1. Hf2TaS4Se2 [No. 164], point defect Te_S (site 1 of 2), 25% Te-doped: HSE12s mean density of states in a window of roughly ±0.4 eV centred on E_F 0.287 states/eV per atom
2. Hf4Zr3C2N5 [No. 107], point defect P_N (site 5 of 5), 10% P-doped: DFT-PBEsol mean density of states in a window of roughly ±0.4 eV centred on E_F 0.276 states/eV per atom
3. Mg2YPd [Cmcm], Au substituting for Pd, 1 in 6: BEEF-vdW mean density of states in a window of roughly ±0.4 eV centred on E_F 0.589 states/eV per atom
4. intermetallic MoAl [No. 227]: DFT-HSE06 (remark: doubtful: the average over energy may be far from the value at the Fermi level itself, and can even change the other way) mean density of states in a window of roughly ±0.4 eV centred on E_F 0.252 states/eV per atom